Calculated properties

At the r2SCAN+rVV10 level, rocksalt BaO (space group Fm$\bar{3}$m, no. 225) shows a G of 38.2 GPa, a Young's modulus (Y) of 98.7 GPa, a Poisson's ratio (μ) of 0.29, a density ρ of 6.06 g cm⁻³, a bulk modulus of 79.2 GPa and an elastic anisotropy (universal index) of 0.13. When it is measured, the shear modulus is 36.7 GPa (rock salt, 280 K, adiabatic, Hill average of single-crystal constants, ultrasonic pulse), the Poisson's ratio is 0.297 (rock salt, 298 K, adiabatic, Hill average of single-crystal constants, ultrasonic pulse), the density is 5.992 g/cm³ (rock salt, 298 K, X-ray density) and the bulk modulus is 72 GPa (rock salt, 280 K, adiabatic, Hill average of single-crystal constants, ultrasonic pulse).
At the r2SCAN meta-GGA level, Cu$_4$ScY$_2$Ge$_4$ (space group Immm, no. 71) shows a lightness (L*) of 74, a CIE 1976 a* coordinate of 3, a CIE b* of -1 and a CIE 1976 a,b chroma of 3.
According to r2SCAN meta-GGA, BiPd$_4$BaAs$_2$ (space group P4/mmm, no. 123) has a total DOS at the Fermi energy calculated with SOC of 0.56 per eV per atom.
At the HSE06 hybrid DFT level, CrPb$_3$O$_6$ (space group Cmc2$_1$, no. 36) shows a calculated direct gap E$_g$^dir of 2.26 eV, a calculated SOC-corrected band gap of 2.24 eV and a calculated E$_g$^dir (with SOC) of 2.25 eV.
According to r2SCAN meta-GGA, PaCr$_3$Li$_2$N$_6$ (space group C2/m, no. 12) has a shortest Cr–N distance of 1.96 Å, a shortest Li–N distance of 2.19 Å and a shortest Pa–N distance of 2.20 Å.
According to r2SCAN meta-GGA, Cu$_4$Y$_2$P$_5$ (space group I4/mmm, no. 139) has a mean atomic volume of 16.0 Å^3/atom.
At the r2SCAN shifted to the HSE06 gap level, CsVO$_6$S (space group Pbcm, no. 57) shows a direct optical absorption onset E$_{onset}$ at 1 μm⁻¹ of 3.57 eV, a calculated absorption onset energy minus bandgap of 0.22 eV, a direct optical absorption onset E$_{onset}$ at 10 μm⁻¹ of 3.97 eV, a direct absorption coefficient at 589 nm of 0.00 per μm and a limiting efficiency of a 0.5-micrometre-thick solar cell based on the direct absorption spectrum of 0.9 %.
At the r2SCAN meta-GGA level, Sr2CeTa2N6 (space group I4/mmm) shows a calculated direct gap E$_g$^dir of 1.34 eV and a calculated SOC-corrected band gap of 1.11 eV.
At the r2SCAN+rVV10 level, Na3Ce2TiSe6 (space group C2/m) shows a hole effective density of states (Nv) at room temperature of 1.4e+21 per cm³, a VB1–VB2 splitting in the spin channel of the VBM of 0.00 eV and an absolute energy difference between the majority- and minority-spin VBMs of 1.48 eV.
At the r2SCAN meta-GGA level, the 155Gd Mössbauer spectrum of GdMn2Ge2 (space group I4/mmm) shows an isomer shift δ at the Gd site referred to a source embedded in SmPd$_3$ of 0.61 mm/s, a quadrupolar coupling constant at the Gd nucleus of -1.08 mm/s, a gadolinium electric field gradient (V$_{zz}$) of -2.45 ×10²¹ V/m² and a η$_Q$(Gd) of 0.88.
According to r2SCAN meta-GGA, Al$_3$PtNb$_2$ (space group P6$_3$/mmc, no. 194) has a C$_{11}$ of 321 GPa, a C$_{12}$ of 85.2 GPa, a C$_{13}$ of 115 GPa, a C$_{33}$ of 349 GPa and a C$_{44}$ of 112 GPa.
At the r2SCAN meta-GGA level, Zn$_5$La$_4$Ca (space group P4/mmm, no. 123) shows a shortest Ca–Zn distance of 3.22 Å and a shortest La–Zn distance of 3.23 Å.